- SmHgIn₆ in P4/mmm, tetragonal: r2SCAN E_form -0.3 eV/atom
- LiSi2BO6 in C2/c: r²SCAN+rVV10 E_form -2.9 eV/atom
- NaDyS₂ in R3̄m, rhombohedral: rev-vdW-DF2 E_form -1.9 eV/atom
- SrGa2 in P6/mmm: PBE E_form -0.5 eV/atom
- TlHgCl₃ in Pnma, orthorhombic: r²SCANh E_form -1.0 eV/atom
- Re₆BeB₂ in I4/mcm, tetragonal: r2SCAN E_form -0.3 eV/atom
- Mg₂IrSn in F4̄3m, cubic: PBE E_form -0.2 eV/atom
- Dy₄Ni₂InGe₄ in C2/m, monoclinic: PBE E_form -0.8 eV/atom
- Cs2K2Au2O in I4/mmm: r2SCAN E_form -0.7 eV/atom
- Cs₂Li₂SiO₄ in P1̄, triclinic: r2SCAN E_form -2.4 eV/atom
- KUWO₆ in P4/nmm, tetragonal: r²SCAN+U E_form -2.7 eV/atom
- Ta₅Pd₂H₅ in I4mm, tetragonal: r2SCAN E_form -0.2 eV/atom
- Sc₅RhGe₃ in P6₃/mcm, hexagonal: PBE E_form -0.8 eV/atom
- boric oxide in C2, monoclinic: r²SCAN+rVV10 E_form -2.6 eV/atom [experiment: B2O3 (hexagonal, P3121): formation enthalpy = -1272.8 kJ/mol, or -2.6383 eV/atom (298 K)]
- thallium monosulfide in Cmce, orthorhombic: r²SCAN+rVV10 E_form -0.3 eV/atom [experiment: TlS (I4/mcm): formation enthalpy = -52.72 kJ/mol (298 K)]
- Ce2Mn2Cu6Al9 in R-3m: r2SCAN E_form -0.3 eV/atom
- BiPdO₂I in Cmcm, orthorhombic: HSE06 E_form -0.7 eV/atom
- BaW₃O₉ in P6/mmm, hexagonal: r2SCAN E_form -2.4 eV/atom
- Y2ZnMnO6 in P21/c: r²SCAN+U E_form -2.9 eV/atom
- LiGdCuI₅ in Cc, monoclinic: r2SCAN E_form -1.2 eV/atom
- NeSrTa₂O₆ in Amm2, orthorhombic: HSE06 E_form -2.7 eV/atom
- Co₆Fe₃Si₃O₁₆ in C2, monoclinic: r2SCAN E_form -1.8 eV/atom
- La₃SbSe₃ in R3c, rhombohedral: HSEsol E_form -2.1 eV/atom
- germanium oxide in I4/m, tetragonal: HSE06 E_form -1.6 eV/atom [experiment: GeO2 (phase not stated): formation enthalpy = -580 kJ/mol (298 K)]
- cesium monoxide in Fm3̄m, cubic: r²SCAN+rVV10 E_form -1.1 eV/atom [experiment: Cs2O (hexagonal, R-3m): formation enthalpy = -346 kJ/mol (298 K)]
- BaGd₂Te₄ in Pnma, orthorhombic: r²SCAN+rVV10 E_form -1.8 eV/atom
- K3Mg2F7 in I4/mmm: r2SCAN E_form -3.5 eV/atom
- potassium ferrate(V) in P2₁2₁2₁, orthorhombic: r²SCAN+U E_form -1.5 eV/atom
- SrLaCoFeO₆ in R3̄, rhombohedral: r²SCAN+U E_form -2.4 eV/atom
- BaGa₂Te₄ in I4̄, tetragonal: r²SCAN+rVV10 E_form -0.9 eV/atom
- AcTh₂PS₄ in I4/mcm, tetragonal: r²SCAN+rVV10 E_form -2.2 eV/atom
- CsTlCr2Cl6 in Cc: r²SCAN+U+rVV10 E_form -1.5 eV/atom